HSE06 predicts that ScSbNi2O6 (R3) (-1% equibiaxial strain in (11-20)) (remark: not the ground state) has a lowest zone-center optical phonon frequency (negative if imaginary) of 181.7 cm-1.